Simulation summary

* MoP (Pnma): r²SCAN real part of the dielectric function at 633 nm 2.8, imaginary permittivity ε″ at 633 nm 23
* PdCu4Ag (Cmmm): r²SCAN real part of the dielectric function at 633 nm -10, imaginary permittivity ε″ at 633 nm 13
* LiTbGe (P-62m): r²SCAN real part of the dielectric function at 633 nm 11, imaginary permittivity ε″ at 633 nm 22
* YMg₂SnN (#123): r²SCAN real part of the dielectric function at 633 nm 14, imaginary permittivity ε″ at 633 nm 14
* LaAgInGa₂ (#119): r²SCAN real part of the dielectric function at 633 nm 4.5, imaginary permittivity ε″ at 633 nm 22
* Pd12Sn3Ge (P4/mmm): r²SCAN real part of the dielectric function at 633 nm -12, imaginary permittivity ε″ at 633 nm 39
* HfPdCuSi₂ (#119): r²SCAN real part of the dielectric function at 633 nm 7.8, imaginary permittivity ε″ at 633 nm 20
* Tb₃Ni₆Al₂ (#229): r²SCAN real part of the dielectric function at 633 nm -16, imaginary permittivity ε″ at 633 nm 32
* LaSc5Ag4 (P4/mmm): r²SCAN real part of the dielectric function at 633 nm -5.7, imaginary permittivity ε″ at 633 nm 12
* CaPt3P (P4mm): r²SCAN real part of the dielectric function at 633 nm -8.8, imaginary permittivity ε″ at 633 nm 21
* La₈Zn₂Ga (#12): r²SCAN real part of the dielectric function at 633 nm -12, imaginary permittivity ε″ at 633 nm 26
* La2RuZn2 (C2/m): r²SCAN real part of the dielectric function at 633 nm -2.6, imaginary permittivity ε″ at 633 nm 23